Calculated properties

DFT-r2SCAN run on Y₄GeCBi (#63) finished: theoretical energy gap including spin-orbit interaction = 0.00 eV